compound; space group; system; method; remark; result
CuNb₂Se₆; No. 12; sheet, N = 2 layers; r2SCAN+D3(BJ)-ATM; -; average DOS within approximately ±0.2 eV of the Fermi level 0.384 states/eV per atom
(010)-oriented Y₅S₆ surface; No. 12; 11.5-Å-thick slab; LDA; doubtful: the average over energy may be far from the value at the Fermi level itself, and can even change the other way; average DOS within approximately ±0.2 eV of the Fermi level 0.494 states/eV per atom
(101)-oriented Ta₂VMo₃ surface; No. 123; 11.9-Å-thick slab; PBEsol; -; average DOS within approximately ±0.2 eV of the Fermi level 0.877 states/eV per atom
Zr3NbBi; C2/m; -; r2SCAN+SOC; -; average DOS within approximately ±0.2 eV of the Fermi level 0.798 states/eV per atom
(001)-oriented Hf₂Ni₃Cu₄ surface; No. 12; 12.0-Å-thick slab; PBEsol; -; average DOS within approximately ±0.2 eV of the Fermi level 0.521 states/eV per atom
Nb6Mo5Ru; Immm; (001) surface, 13.5 Å film; HSE06; -; average DOS within approximately ±0.2 eV of the Fermi level 0.585 states/eV per atom
(010)-oriented Ti₂NbAl₃ surface; No. 65; 11.9-Å-thick slab; optB86b-vdW; -; average DOS within approximately ±0.2 eV of the Fermi level 0.776 states/eV per atom
(110)-oriented Zr₂FeIn surface; No. 123; 11.1-Å-thick slab; LDA; -; "average DOS within approximately ±0.2 eV of the Fermi level 0.806 states/eV per atom; maximum spin magnetic moment on a single atom 0.001 μ_B"